DFT results

Calculations on Co substituting for Ge in chalcopyrite ZnGeP2 in I-42d (1 in 8) with DFT (r2SCAN) yield a net magnetic moment of the simulation cell (spin only) of 1 μB and a largest on-site spin moment of 1.097 μB. With PET-OMat-S (machine-learned potential), we obtain for Ge on the Nb site in NbLaO4 in I41/a, tetragonal (on 1 of 8 sublattice sites) a substitution energy E_sub of 4.46 eV. With sX-LDA, we obtain for RuLaSbO6 in P312, trigonal a total magnetic moment per atom of 0.22 μB per atom. With HSEsol, we obtain for ReSTe in P-1 a calculated lowest direct band-gap energy E_dir of 1.436 eV. With r2SCAN+rVV10, we obtain for Co on the Cu site in Al2Cu2SSe3 in C2, monoclinic (12.5% Co doping) a calculated widest band gap in the vicinity of the Fermi level of 0.881 eV and a calculated energy gap between occupied and unoccupied states of 0.881 eV. With hybrid DFT (HSE06), we obtain for Pt5Y2Si2 in P4/mmm, tetragonal a density of states within about 0.4 eV of the Fermi energy of 0.307 states/eV per atom. Calculations on Al3Pt (100) in Pnma, orthorhombic (slab thickness = 13.7 Å) with HSE12s yield a work function φ of 4.28 eV. Calculations on AgPdYMg (110) in F-43m, cubic (slab thickness = 21.6 Å) with hybrid DFT (HSE06) yield a density of states within about 0.2 eV of the Fermi energy of 0.570 states/eV per atom.